Computed values

BaPdTe in P$\bar{6}$m2, no. 187 was studied in r2SCAN, where its n-type Fermi surface complexity factor N$_{v}$*K* at 10²⁰ cm⁻³ and 600 K equals 3.1 and its complexity factor (p-type, 10²⁰ carriers/cm³, 600 K) equals 2.1.
Within r2SCAN, RbLiCd$_{2}$Bi$_{2}$ in P$\bar{3}$m1, no. 164 (temperature: 600, doping: 20) is found to have an n-type Fermi surface complexity factor N$_{v}$*K* at 10²⁰ cm⁻³ and 600 K of 2.1, a complexity factor (p-type, 10²⁰ carriers/cm³, 600 K) of 4.8, a thermoelectric power factor (PF) anisotropy ratio, best/worst axis, with hole doping optimised for the best axis (T = 600 K) of 3.0 and a two-signed Seebeck coefficient at 600 K of 0 μV K⁻¹.
Within r2SCAN, As$_{2}$Te$_{2}$S in R$\bar{3}$m, no. 166 (temperature: 600, doping: 20) is found to have an n-type Fermi surface complexity factor N$_{v}$*K* at 10²⁰ cm⁻³ and 600 K of 3.5, an n-type power factor anisotropy at 600 K (best-axis peak over worst-axis value at the same doping) of 1.1, a complexity factor (p-type, 10²⁰ carriers/cm³, 600 K) of 8.5, a thermoelectric power factor (PF) anisotropy ratio, best/worst axis, with hole doping optimised for the best axis (T = 600 K) of 2.2 and a two-signed Seebeck coefficient at 600 K of 0 μV K⁻¹.